HISS + one-dimensional multiphonon theory with HSE06 coupling run on 4H-SiC [P63mc], Al on Si's site next to a vacancy of C, on the hexagonal site of C and the quasi-cubic site of Si, net spin 0 μB at charge +1 and 1 μB at charge 0, in a metastable form at charge +1 (remark: from an extrapolated curve; other routes probably dominate; such values missed their lab check badly, and real capture can be far faster) finished: electron capture cross-section σn at 300 K via direct multiphonon emission, defect charge q = +1 before capture = 5.7e-17 cm²
HISS + one-dimensional multiphonon theory with HSE06 coupling run on m-HfO2, Cu_i-La_Hf, net spin 1 μB at charge +1 and 0 μB at charge 0 (remark: one vibration describes it poorly; the host also self-traps holes; from an extrapolated curve; depends on where the coupling is taken; such values missed their lab check badly, and real capture can be far faster) finished: hole-capture cross section of the 0 charge state at 300 K, direct multiphonon process = 2.9e-20 cm²
HSE06 + one-dimensional multiphonon theory run on alpha-Al2O3 [R-3c], V_O-Ge_Al, net spin 0 μB at charge +3 and 1 μB at charge +2, in a metastable form at charge +2 (remark: one charge is never the lowest (negative U); the pair isn't bound at some charges; other routes probably dominate; the repulsion is overstated; such values missed their lab check badly, and real capture can be far faster) finished: hole-capture cross section of the +2 charge state at 300 K, direct multiphonon process = 1.7e-24 cm², hole-capture cross section of the +2 charge state at 450 K, direct multiphonon process = 2e-23 cm², hole trapping coefficient at 300 K via direct multiphonon emission, trap charge state +2 prior to capture = 1.4e-17 cm³/s
HSE06 + one-dimensional multiphonon theory run on wurtzite GaN [P63mc], Ge on Ga's site next to interstitial N, net spin 2 μB at charge +2 and 1 μB at charge +1 (remark: the pair isn't bound at some charges; the carrier changes its orbital on the way; such values missed their lab check badly, and real capture can be far faster) finished: hole-capture cross section of the +1 charge state at 300 K, direct multiphonon process = 1.8e-19 cm², hole-capture cross section of the +1 charge state at 150 K, direct multiphonon process = 2.8e-20 cm², hole-capture cross section of the +1 charge state at 450 K, direct multiphonon process = 4.7e-19 cm², hole trapping coefficient at 300 K via direct multiphonon emission, trap charge state +1 prior to capture = 1.8e-12 cm³/s, Ea of the hole-capture cross-section σp(T) around 300 K (initial charge state q = +1) = 0.06 eV
HISS + one-dimensional multiphonon theory with HSE06 coupling run on diamond cubic Si, N_i-As_Si, net spin 1 μB at charge +1 and 0 μB at charge 0 (remark: one charge is never the lowest (negative U); such values missed their lab check badly, and real capture can be far faster) finished: hole-capture cross section of the 0 charge state at 300 K, direct multiphonon process = 1.4e-14 cm²
HISS + one-dimensional multiphonon theory with HSE06 coupling run on zinc-blende GaAs [F-43m], Au on Ga's site, net spin 2 μB at charge 0 and 1 μB at charge -1 (remark: the spin is unsure; from an extrapolated curve; other routes probably dominate; such values missed their lab check badly, and real capture can be far faster) finished: hole-capture cross section of the -1 charge state at 300 K, direct multiphonon process = 1.1e-16 cm²
HISS + one-dimensional multiphonon theory with HSE06 coupling run on rhombohedral LaAlO3 [R-3c], Ni_Al center, net spin 1 μB at charge 0 and 2 μB at charge -1 (remark: from an extrapolated curve; other routes probably dominate; such values missed their lab check badly, and real capture can be far faster) finished: hole-capture cross section of the -1 charge state at 300 K, direct multiphonon process = 1.4e-15 cm²
HSE06 + one-dimensional multiphonon theory run on rutile GeO2 [P42/mnm], Ag on Ge's site, net spin 0 μB at charge +1 and 1 μB at charge 0, in a metastable form at charge +1 (remark: from an extrapolated curve; other routes probably dominate; such values missed their lab check badly, and real capture can be far faster) finished: electron capture cross-section σn at 300 K via direct multiphonon emission, defect charge q = +1 before capture = 6.7e-23 cm², electron capture cross-section σn at 150 K via direct multiphonon emission, defect charge q = +1 before capture = 4.5e-23 cm², electron capture cross-section σn at 450 K via direct multiphonon emission, defect charge q = +1 before capture = 2.6e-22 cm², direct multiphonon rate coefficient for electron capture at T = 300 K into the defect with initial charge q = +1 = 1.5e-15 cm³/s, Ea of the electron capture cross section around 300 K, defect initially in charge state +1 = 0.06 eV
HISS + one-dimensional multiphonon theory with HSE06 coupling run on cubic Sc2O3 [Ia-3], V_Sc center, on the Sc site with 6 O neighbours at a mean 2.12 Å, net spin 0 μB at charge +1 and 1 μB at charge 0 (remark: the spin is unsure; may be a broken-symmetry spin state; from an extrapolated curve; near or past the s-wave limit, so it only shows fast capture; such values missed their lab check badly, and real capture can be far faster) finished: hole-capture cross section of the 0 charge state at 300 K, direct multiphonon process = 1.1e-14 cm²
r²SCAN + one-dimensional multiphonon theory with HSE06 coupling run on monoclinic Ga2O3, V_Ga-Hf_Ga, on the Ga site with 4 O neighbours at a mean 1.84 Å and the Ga site with 4 O neighbours at a mean 1.84 Å, net spin 2 μB at charge +2 and 1 μB at charge +1 (remark: the spin is unsure; one charge is never the lowest (negative U); the pair isn't bound at some charges; one vibration describes it poorly; from an extrapolated curve; other routes probably dominate; such values missed their lab check badly, and real capture can be far faster) finished: electron capture cross-section σn at 300 K via direct multiphonon emission, defect charge q = +2 before capture = 6.5e-17 cm²
HSE06 + one-dimensional multiphonon theory run on β-Si3N4, O_N-B_Si, on the N site with 3 Si neighbours at a mean 1.74 Å, net spin 1 μB at charge -1 and 0 μB at charge -2, in a metastable form at charge -1 (remark: one charge is never the lowest (negative U); the pair isn't bound at some charges; from an extrapolated curve; other routes probably dominate; such values missed their lab check badly, and real capture can be far faster) finished: hole-capture cross section of the -2 charge state at 300 K, direct multiphonon process = 2.4e-20 cm², hole-capture cross section of the -2 charge state at 150 K, direct multiphonon process = 1.9e-20 cm², hole-capture cross section of the -2 charge state at 450 K, direct multiphonon process = 6.6e-20 cm², hole trapping coefficient at 300 K via direct multiphonon emission, trap charge state -2 prior to capture = 2.8e-13 cm³/s, Ea of the hole-capture cross-section σp(T) around 300 K (initial charge state q = -2) = 0.04 eV
HISS + one-dimensional multiphonon theory with HSE06 coupling run on hexagonal La2O3 [P-3m1], Co_La center, net spin 2 μB at charge -2 and 1 μB at charge -3 (remark: it has rearranged away from the named sites; a lower electronic state was found; a real capture probably passes through an excited state; other routes probably dominate; such values missed their lab check badly, and real capture can be far faster) finished: electron capture cross-section σn at 300 K via direct multiphonon emission, defect charge q = -2 before capture = 4.9e-22 cm²